Simulation summary

r2SCAN gives Cu2GeTe3 (Cm) (Imm2 atomic arrangement) a mean atomic volume of 27 Å^3/atom.
HSE06 predicts that Co2B3 (P63/mmc) has a mean atomic volume of 8 Å^3/atom.
PBEsol predicts that Ti6TeS (Amm2) (Amm2 order with 0% unlike pairs) has a mean atomic volume of 16 Å^3/atom.
LDA+U predicts that double perovskite Ba2MnWO6 (remark: not the ground state) has a mean atomic volume of 13 Å^3/atom.
PET-OMAD-S (machine-learned potential) predicts that Ge2SiN4 (I-42d) (+2% uniaxial strain along [001]) has a mean atomic volume of 11 Å^3/atom.
SOGGA gives Si5Ge6C (P3m1) (+0.75% uniaxial strain parallel to [0001]) a mean atomic volume of 20 Å^3/atom.
MACE-MPA-0 (machine-learned potential) predicts that Sr3Ta2O8 (R-3m) has a mean atomic volume of 16 Å^3/atom.
SG4 predicts that Pb5Bi2OSe (P4/mmm) has a mean atomic volume of 29 Å^3/atom.
PBEsol predicts that Ti4MoAl3 (P4/mmm) has a mean atomic volume of 16 Å^3/atom.
CHGNet 0.3.0 (machine-learned potential) gives Ti2FePd9 (P4/mmm) a mean atomic volume of 15 Å^3/atom.
PBEsol predicts that PrRhNiSnSb (P4/nmm) has a mean atomic volume of 20 Å^3/atom.
GFN1-xTB (tight binding) gives In2Ga3P4As (Cm) a mean atomic volume of 24 Å^3/atom.
MACE-MPA-0 (machine-learned potential) predicts that HfPdPtAl (F-43m) has a mean atomic volume of 17 Å^3/atom.
r2SCAN gives NbCo6Cu5 (Cmmm) (remark: doubtful: it relaxed to a cell whose proportions differ from the given one's by over 8%) a mean atomic volume of 12 Å^3/atom.
rVV10 gives C6H12N2Te4Sn (C2/c) a mean atomic volume of 15 Å^3/atom.
PBEsol gives HfTaO4 (P4/nmm) a mean atomic volume of 10 Å^3/atom.
MACE-MPA-0 (machine-learned potential) gives Pt3Ni3Cd2 (Pmmm) a mean atomic volume of 15 Å^3/atom.
PET-OMAD-S+D3(BJ) (machine-learned potential) predicts that Ru2GeSi (P21) (biaxially strained by +1.2% in the (010) plane) has a mean atomic volume of 13 Å^3/atom.
MACE-MPA-0 (machine-learned potential) gives Cs2NaMnH6 (P-3m1) a mean atomic volume of 19 Å^3/atom.
SevenNet-l3i5 (machine-learned potential) gives Ti2FeAuCo2Al2 (P-4m2) (biaxially strained by +0.75% in the (001) plane) (remark: doubtful: it relaxed to a cell whose proportions differ from the given one's by over 8%) a mean atomic volume of 13 Å^3/atom.
HSE06 gives BiRhF6 (R-3) a mean atomic volume of 16 Å^3/atom.
SevenNet-l3i5 (machine-learned potential) gives Mn6BGe2 (P-62m) (+1.5% uniaxial strain parallel to [11-20]) a mean atomic volume of 11 Å^3/atom.
PBEsol gives AlBAs2 (Cm) a mean atomic volume of 18 Å^3/atom.
AM05 gives K2N2F (C2/m) a mean atomic volume of 18 Å^3/atom.